Calculated properties

Within r2SCAN, Al₆CoGe₂ in P-62m, #189 (P-62m order with 42% unlike pairs) is found to have a DOS within ~0.4 eV of EF of 0.357 states/eV per atom.
Mn₃B in Pnma, #62 was studied in PBEsol, where its DOS within ~0.4 eV of EF equals 0.995 states/eV per atom, its spin polarization near the Fermi level equals 18.35 % and its maximum spin magnetic moment on a single atom equals 1.556 μ_B.
Ti₂FeS₄ in Fd-3m, #227 (at 4 GPa) was studied in r2SCAN, where its DOS within ~0.4 eV of EF equals 0.687 states/eV per atom, its spin polarization near the Fermi level equals 9.40 % and its maximum spin magnetic moment on a single atom equals 2.650 μ_B.
Ni₁₂Fe₃Mn in P4/mmm, #123 (+1% uniaxial strain along [110]) was studied in PBEsol, where its DOS within ~0.4 eV of EF equals 0.843 states/eV per atom, its spin polarization near the Fermi level equals -38.71 %, its maximum spin magnetic moment on a single atom equals 3.229 μ_B, its energy difference ΔE with respect to the unstrained lattice equals 0.939 meV atom⁻¹ and its tension-positive uniaxial stress equals 2.817 GPa.
Within MGGAC, HgZn₅Ni₈Ge₂ in Cmmm, #65 is found to have a DOS within ~0.4 eV of EF of 0.469 states/eV per atom.
AlSn₅Co₆ in Cmmm, #65 (spins alternating (001) planes) was studied in r2SCAN, where its DOS within ~0.4 eV of EF equals 0.387 states/eV per atom, its maximum spin magnetic moment on a single atom equals 1.048 μ_B and its energy relative to the ferromagnetically initialized state equals 65.90 meV per Co atom.
Within BEEF-vdW, phosphorus pentaiodide (PI₅) in P4/nmm, #129 (at 2 GPa) (remark: doubtful) is found to have a DOS within ~0.4 eV of EF of 0.731 states/eV per atom.
Within v2-sregTM, PtTiZr₂Se₈ in P2/m, #10 is found to have a DOS within ~0.4 eV of EF of 0.201 states/eV per atom.
Within PBEsol, Fe2Al3Ga in Fd-3m is found to have a DOS within ~0.4 eV of EF of 0.685 states/eV per atom, a polycrystalline shear modulus in the Voigt-Reuss-Hill approximation of 75.77 GPa, an E_VRH of 194.5 GPa, an elastic constant C11 of 275.0 GPa, an elastic constant C12 of 86.78 GPa and an elastic constant C44 of 65.52 GPa.
Within GFN1-xTB (tight binding), Al₂B₅N₄P₃ in Imm2, #44 is found to have a DOS within ~0.4 eV of EF of 0.298 states/eV per atom.
Within LDA, Al₂Cr₅CN₂ in R-3m, #166 (no spin) is found to have a DOS within ~0.4 eV of EF of 1.062 states/eV per atom.
Within PBEsol+SOC, WMnB in P4/mbm, #127 (on the lattice of MoWB) is found to have a DOS within ~0.4 eV of EF of 0.765 states/eV per atom, a maximum spin magnetic moment on a single atom of 1.665 μ_B and a max. abs. orbital moment on a single atom of 0.054 μ_B.